[r2SCAN+rVV10] a free-standing (-101) film of 8 cation layers cut from monoclinic (P21/c) ZrO2, with 4 H2O taken up on each face per 35 Å² cell (remark: not checked against measurements): mean QTAIM charge of the cations in cation plane 1 from the surface (top and bottom averaged) = 2.67 e, mean QTAIM charge of the cations in cation plane 2 from the surface (top and bottom averaged) = 2.67 e, mean QTAIM charge of the cations in cation plane 3 from the surface (top and bottom averaged) = 2.67 e, mean QTAIM charge of the cations in cation plane 4 from the surface (top and bottom averaged) = 2.67 e
[r2SCAN+rVV10] m-Hf₀.₅Zr₀.₅O₂ (1̄11) slab in vacuum (P21/c, 2 cation layers), Hf and Zr ordered on alternating planes, unpassivated (remark: not checked against measurements): layer-averaged cation Bader charge (cation layer 1, numbered from the side with the higher vacuum level) = 2.63 e, layer-averaged cation Bader charge (cation layer 2, numbered from the side with the higher vacuum level) = 2.64 e
[r2SCAN+rVV10] a free-standing (111) film of 4 cation layers cut from polar orthorhombic (Pca21) HfO2, polar axis c, 1×2 cell, with 1 × (O²⁻ added on the positive face and O²⁻ taken off on the negative face) per 90 Å² cell (remark: not checked against measurements): mean cation Bader charge QB in cation layer 1 from the positively polarised surface = 2.62 e, mean cation Bader charge QB in cation layer 2 from the positively polarised surface = 2.66 e, mean cation Bader charge QB in cation layer 3 from the positively polarised surface = 2.67 e, mean cation Bader charge QB in cation layer 4 from the positively polarised surface = 2.63 e